First-principles data

We ran VASP (PBEsol) on GeO₂ grown in a hydrogen ambient (10^0 bar, 900 °C, anion share 1) with Al at a doping level of 10^19.8 cm⁻³ and given a post-growth anneal at 650 °C (remark: hydrogen from H2 or its compound with the anion, whichever gives it the lower chemical potential) and found that its acceptor level EA is 0.112 eV.